Calculated properties

At the DFT (PBEsol) level, the (110) facet of zircon-type HoVO₄ (10.0 Å film) shows a nearest-neighbor distance averaged over all atoms of 1.797 Å, a slab thickness between the outermost nuclei of 9.467 Å and a shortest nearest-neighbor distance of 1.691 Å.
At the DFT (PBEsol) level, the (001) facet of YAuSi (Pnma, #62) (3.9 Å film) shows a nearest-neighbor distance averaged over all atoms of 2.573 Å, a slab thickness between the outermost nuclei of 2.615 Å and a shortest nearest-neighbor distance of 2.427 Å.
According to r2SCAN meta-GGA, the (010) facet of Sc₂NiAs (Amm2, #38) (3.7 Å film) has a nearest-neighbor distance averaged over all atoms of 2.477 Å, a slab thickness between the outermost nuclei of 1.921 Å and a shortest nearest-neighbor distance of 2.438 Å.
At the r2SCAN meta-GGA level, the (010) facet of NbPd₂ (Immm, #71) (9.8 Å film) shows a nearest-neighbor distance averaged over all atoms of 2.744 Å, a slab thickness between the outermost nuclei of 7.904 Å and a shortest nearest-neighbor distance of 2.709 Å.
At the r2SCAN meta-GGA level, the (100) facet of CaZrP (P4/nmm, #129) (6.2 Å film) shows a nearest-neighbor distance averaged over all atoms of 2.812 Å, a slab thickness between the outermost nuclei of 4.352 Å and a shortest nearest-neighbor distance of 2.660 Å.
At the HSE06+D3 level, a sheet of MgPb2I6 (C2/m) (3 layers) shows a nearest-neighbor distance averaged over all atoms of 3.057 Å, an out-of-plane distance between the outermost atoms of 18.16 Å and a mean layer spacing of 7.150 Å.
According to r2SCAN meta-GGA, the (010) facet of Pb₃S₂Se (P2₁/m, #11) (9.0 Å film) (remark: doubtful: the cells may differ in a second way, such as a distortion that only some of them made, so their differences needn't come from the stated change) has a nearest-neighbor distance averaged over all atoms of 2.828 Å and a shortest nearest-neighbor distance of 2.727 Å.
According to r2SCAN meta-GGA, the (010) surface of SnPtO4 (Cmmm) (13.2 Å film) has a nearest-neighbor distance averaged over all atoms of 2.009 Å, a slab thickness between the outermost nuclei of 12.47 Å and a shortest nearest-neighbor distance of 1.990 Å.